Calculated properties

compound & space group & method & remark & effective mass of electrons [m0] \\
\hline
F1 Li1 S1 Sr1 & P4/nmm, #129 & PBEsol & - & 0.54 \\
Cd1 Mg5 S4 Te2 & P3m1, #156 & PBEsol & - & 0.22 \\
GaAl2PAs2 & I-4m2 & PBEsol & doubtful & 0.34 \\
ordered Mg$_{0.4}$Zn$_{0.6}$O & I-4m2, #119 & MVS & - & 0.30 \\
Al1 Ba2 O6 Ta1 & Fm-3m, #225 & r2SCAN & - & 0.93 \\
RaHfO3 & Pm-3m & HSE06 & - & 0.48 \\
H6 La1 Na1 Os1 & F-43m, #216 & HSE06 & - & 0.74 \\
As4 O1 S1 Se4 & Cm, #8 & AK13 & - & 0.53 \\
ordered Sc$_{0.25}$In$_{0.25}$Al$_{0.5}$N & P-4m2, #115 & LDA & - & 0.28 \\
Cu2MgI4 & I-42m & r2SCAN & - & 0.25 \\
Y3MoO6 & R-3 & GAM & doubtful & 1.77 \\
BeCdHgS3 & Cm & PBEsol+D3 & - & 0.14 \\